Computed values

triclinic CeHfO6V2 (space group #1) was studied in r²SCAN+U shifted to the HSE06 gap, where its calculated onset energy in excess of the band gap E_g equals 0.06 eV, its direct absorption onset at α = 10 μm⁻¹ equals 2.46 eV, its absorption coefficient at 589 nm from direct transitions equals 0.00 per μm and its ideal solar cell efficiency for a 0.5 μm thick absorber with direct absorption only equals 13.3 %.
Within r²SCAN+U shifted to the HSE06 gap, triclinic MnMoO6Sr2 (space group #1) is found to have a static refractive index n(0) of 2.50, an electronic dielectric constant of 6.25, a refractive index at 589 nm of 2.08, a static electronic birefringence of 0.137, a Δn at 589 nm of 0.630 and a direct absorption onset at α = 1 μm⁻¹ of 1.50 eV.